Calculated properties

Cs3Na2HgF9 in P-3m1 was studied in r2SCAN, where its quadrupole coupling size (Hg) equals 7.68 MHz and its highest NQR line (Hg) equals 3.84 MHz.
Within r²SCAN with hybrid band edges, silicon with a Sc0.7Ca0.3O1.35 overlayer (remark: a learned potential made the glass; this method failed its lab check) is found to have an electron barrier of 1.978 eV.
cubic Laves phase MgCu2 was studied in BLYP, where its bulk modulus equals 82 GPa. As measured, it has a bulk modulus of 87.99 GPa (298 K, adiabatic).
Within r²SCAN + SOC, Sc2MoCr in P4mm is found to have a magnetic anisotropy constant of 0.14 MJ/m³ and a magnetic anisotropy energy of 0.066 meV per magnetic atom.
Within r²SCAN + SOC, YZr2Co9 in R-3m is found to have a magnetic anisotropy constant of 1.03 MJ/m³, a magnetic anisotropy energy of 0.12 meV per magnetic atom, a magnetic anisotropy field of 3.2 T, a magnetic hardness parameter of 1.41 and a bound on the energy product of 130 kJ/m³.
Sr2IrSn2 in C2/m was studied in r2SCAN, where its field gradient Vzz (Ir) equals 16.9 ×10²¹ V/m², its field gradient's asymmetry (Ir) equals 0.10, its quadrupole coupling size (Ir) equals 334 MHz and its highest NQR line (Ir) equals 167 MHz.
Within r2SCAN, SrCuNpS3 in Cmcm is found to have an electrons per atom (filled shells, Cu 3d) of 9.7, a band centre from the valence band top (filled shells, Cu 3d) of -2.92 eV, an electrons per atom (filled shells, Np 6d) of 2.1, an electrons per atom (filled shells, Np 5f) of 4.2, a band centre from the valence band top (filled shells, Np 5f) of -0.69 eV and an electrons per atom (filled shells, S 3p) of 4.9.
NaGeVSe3 in P21/m was studied in r²SCAN + SOC, where its magnetic anisotropy constant equals 0.091 MJ/m³ and its magnetic anisotropy energy equals 0.077 meV per magnetic atom.
The 193Ir Mössbauer spectrum of FeNi2Ir in P4/mmm was studied in r2SCAN, where its quadrupole splitting (Ir) equals -0.43 mm/s, its field gradient Vzz (Ir) equals -2.79 ×10²¹ V/m² and its field gradient's asymmetry (Ir) equals 0.00.
Within r²SCAN+rVV10 shifted to the HSE06 gap, Cs2Pb2TeS2 in C2/m is found to have a direct absorption at 589 nm of 7.4 per μm.
Ba6AuZn5 in Cmmm was studied in r2SCAN, where its field gradient Vzz (Au) equals -5.38 ×10²¹ V/m², its field gradient's asymmetry (Au) equals 0.18, its quadrupole coupling size (Au) equals 71.2 MHz and its highest NQR line (Au) equals 35.8 MHz.
Within r2SCAN, TiFeAs in P-62m is found to have a Curie Weiss temperature of -136 K.